First-principles data

formula & system & functional & remark & energy of the final state relative to the neutral passivated site alone and H2O in the gas [eV] \\
\hline
a Si dangling bond (backed by three O) near the interface of SiO2 on Si0.75Ge0.25(001) strained to Si & 3.6 Å into the amorphous SiO2 from interface 2, total charge 0, reaction: Si-F + H2O → Si-OH + HF & r2SCAN+rVV10 & one path at one site in one model; the products have a lower arrangement; not checked against measurements & 0.16 \\